{"compound": "Tc–I pair (neutral atoms, isolated)", "system": "most stable electronic state found within the spin-unrestricted approach", "method": "scalar-relativistic r²SCAN", "net number of unpaired electrons at 2.4 Å": 6}
{"compound": "an isolated pair of neutral Ti and Mn atoms", "system": "lowest electronic state found, spin-unrestricted", "method": "scalar-relativistic r²SCAN", "remark": "spin-contaminated, so the true ground state's may differ", "net number of unpaired electrons at 1.6 Å": 1, "net number of unpaired electrons at 1.8 Å": 1}
{"compound": "F–Y pair (neutral atoms, isolated)", "system": "most stable electronic state found within the spin-unrestricted approach", "method": "scalar-relativistic CCSD(T)", "remark": "unlike r2SCAN's", "net number of unpaired electrons at 0.3 Å": 2, "net number of unpaired electrons at 0.35 Å": 2, "net number of unpaired electrons at 0.4 Å": 2, "net number of unpaired electrons at 0.45 Å": 2, "net number of unpaired electrons at 0.5 Å": 2, "net number of unpaired electrons at 0.6 Å": 2}
{"compound": "Li–Te pair (neutral atoms, isolated)", "system": "most stable electronic state found within the spin-unrestricted approach", "method": "scalar-relativistic r²SCAN", "net number of unpaired electrons at 0.8 Å": 1, "net number of unpaired electrons at 0.9 Å": 1, "net number of unpaired electrons at 1 Å": 1, "net number of unpaired electrons at 1.1 Å": 1, "net number of unpaired electrons at 1.2 Å": 1, "net number of unpaired electrons at 1.3 Å": 1}
{"compound": "B–Ir pair (neutral atoms, isolated)", "system": "most stable electronic state found within the spin-unrestricted approach", "method": "scalar-relativistic LDA", "remark": "unlike r2SCAN's", "net number of unpaired electrons at 1.5 Å": 0.00}
{"compound": "Co–Bi pair (neutral atoms, isolated)", "system": "most stable electronic state found within the spin-unrestricted approach", "method": "scalar-relativistic MP2", "remark": "unlike r2SCAN's", "net number of unpaired electrons at 1 Å": 0.00, "net number of unpaired electrons at 1.4 Å": 0.00, "net number of unpaired electrons at 1.5 Å": 0.00}
{"compound": "an isolated pair of neutral Kr and Rb atoms", "system": "lowest electronic state found, spin-unrestricted", "method": "scalar-relativistic r²SCAN", "net number of unpaired electrons at 0.7 Å": 1, "net number of unpaired electrons at 0.8 Å": 1, "net number of unpaired electrons at 0.9 Å": 1, "net number of unpaired electrons at 1 Å": 3, "net number of unpaired electrons at 1.1 Å": 3, "net number of unpaired electrons at 1.2 Å": 3}
{"compound": "Y–Pt pair (neutral atoms, isolated)", "system": "most stable electronic state found within the spin-unrestricted approach", "method": "scalar-relativistic r²SCAN", "net number of unpaired electrons at 0.8 Å": 3, "net number of unpaired electrons at 0.9 Å": 1, "net number of unpaired electrons at 1 Å": 1, "net number of unpaired electrons at 1.1 Å": 1, "net number of unpaired electrons at 1.2 Å": 1, "net number of unpaired electrons at 1.3 Å": 1}